Simulation summary

## TiN(111) with a complete NH monolayer at the would-be N positions, Ti atom (in C6H18N3Ti; bonded to 3 N, and to 3 N of the surface) of the adsorbed product of the step N-Ti(NEtMe)3* + NH3 → N-Ti(NH2)(NEtMe)2* + HNEtMe (earlier: Ti(NEtMe)4 binds at N-H and loses NEtMe as HNEtMe), at a coverage of 1.08/nm²
r2SCAN ΔSCF on r2SCAN+rVV10 geometries results
remark: not checked against measurements; an idealized termination; the product may have lower forms; less sure for a transition metal in a compound
core-level Ti 2p3/2 binding-energy shift (relative to Ti bonded to 4 N in gaseous Ti(NEtMe)4, after adding the adsorbate-free surface's work function): -2.21 eV
initial-state part of the Ti 2p3/2 shift (relative to Ti bonded to 4 N in gaseous Ti(NEtMe)4, after adding the adsorbate-free surface's work function): 0.23 eV
final-state (screening) part of the Ti 2p3/2 shift (relative to Ti bonded to 4 N in gaseous Ti(NEtMe)4, after adding the adsorbate-free surface's work function): -2.44 eV